DFT results

r2SCAN+rVV10 gives a loss peak (mostly the antisymmetric C-H stretch of CH3 bonded to N) in the infrared difference spectrum (after less before, reacting groups only, field normal to the surface, 20 cm-1 line width) of the step O-H* + O-Hf(C5H5)(NMe2)2* → (O)2Hf(C5H5)(NMe2)* + HNMe2 (earlier: HfCp(NMe2)3 binds at O-H and loses NMe2 as HNMe2) on a-SiO$_2$ with 4.1 surface OH sites per nm² (1.5 nm² cell) (remark: such values missed their lab check in r2SCAN+rVV10; one small patch, and a learned potential made the glass; the product may have lower forms) a harmonic wavenumber of 3109 cm-1.
r2SCAN+rVV10 gives the etch step F2(g) → F (on the site's own Si and its neighbour Si) + F (on the site's own Si), with the surface's Si-Si (the named bond) parted (the first reaction of F2 near the Si-Si chain bond of (*Si)(*SiF)SiF2; once the site has reacted with 1 F2) on Si(110), with one F on each top Si atom (1.25 nm² cell) a change in the cell's outward dipole (with the products adsorbed, from the surface before the step) of -0.07 e Å.